{"formula": "CdZn2BAs4", "sg": "I-42m", "xc": "r2SCAN+rVV10", "net moment [μB/atom]": 0.00}